Simulation summary

| crystal | space group | theory | remark | formation energy referenced to the Fm-3m phases of SrSnF6 and SrGeF6 [meV atom⁻¹] |
|---|---|---|---|---|
| orthorhombic Sr3Sn2GeF18 | Immm, orthorhombic | WC | doubtful: it includes the strain energy of another functional's geometry | 3.041 |
| orthorhombic Sr3SnGe2F18 | Immm, orthorhombic | HSE06 | - | 4.074 |